{"formula": "bare Mo(110)", "case": "inhibitor layer of butanoic acid (bound by nPrCOOH → C4H7O* + O* + ½ H2), 1.54 nm² cell, 0.7 molecules per nm²", "xc": "r²SCAN+rVV10", "remark": "the first product reacted further", "mean interatomic distance of the C-Mo bonds to the surface [Å]": 2.26, "mean interatomic distance of the O-Mo bonds to the surface [Å]": 2.23, "average total Bader charge of the largest chemisorbed fragment of a molecule [e]": -1.16, "μ_cell(inhibited) − μ_cell(uninhibited), positive for the positive end outward [e Å]": 0.30}